{"compound": "substitutional Cl on Si sites at the (110) twin boundary of MnP-type NiSi", "system": "solute at the most compressed Si site of the GB, 1 atom per 0.68 nm²", "method": "r²SCAN", "remark": "not checked against measurements", "impurity segregation energy with respect to a substitutional lattice site in bulk NiSi (negative if bound) [eV]": -0.16}